Computed values

bare C54-TiSi2(001) versus amorphous HfO2 with 6.7 OH per nm², initial uptake of tetrakis(dimethylamido)hafnium after the inhibitor butanethiol (100 Pa; a full layer wherever it stays), precursor at 10 Pa; transition-state theory on r2SCAN+rVV10 (no better than guessing on published processes) (remark: this method missed its lab check on sticking probabilities; first steps on ideal surfaces, not a film's selectivity; one patch of a glass that a learned potential made; the limits are for a further step that takes 1 s or no time; the slab has a lower form; this approach missed its lab check on selectivity; uptake on HfO2 may be too low; uptake on TiSi2(001) is rough); lower bound on log₁₀(r_TiSi2(001)/r_HfO2) at 150 °C -44.3; lower bound on log₁₀(r_TiSi2(001)/r_HfO2) at 250 °C -38.0; log10(r_TiSi2(001)/r_HfO2) upper bound (150 °C) -40.0; log10(r_TiSi2(001)/r_HfO2) upper bound (250 °C) -32.3